DFT results

TiMoSi4 in F222, No. 22, -2% [100] uniaxial strain by GGA-PBEsol => unit cell dimension a 4.559 Å, lattice parameter b 8.198 Å, unit-cell edge length c 8.561 Å, D_calc 5.317 g/cm3, average nearest-neighbour interatomic distance 2.501 Å, d_min(Ti–first shell) 2.534 Å
WMo2ReS8 in Pmm2, No. 25 by rev-vdW-DF2 => unit cell dimension a 3.155 Å, lattice parameter b 12.33 Å, unit-cell edge length c 5.490 Å, D_calc 6.362 g/cm3, average nearest-neighbour interatomic distance 2.403 Å, d_min(W–first shell) 2.410 Å
ordered Ge0.5Si0.5O2 in P2_1, No. 4, +0.8% [001] uniaxial strain by GGA-PBEsol => unit cell dimension a 4.999 Å, lattice parameter b 5.036 Å, unit-cell edge length c 7.089 Å, D_calc 3.065 g/cm3, d_min(Si–first shell) 1.619 Å, d_max from Si to its first coordination shell 1.631 Å
SrMnS3 in P6_3mc, No. 186 by GGA-PBE => unit cell dimension a 6.529 Å, unit-cell edge length c 5.671 Å, D_calc 3.788 g/cm3, average nearest-neighbour interatomic distance 2.523 Å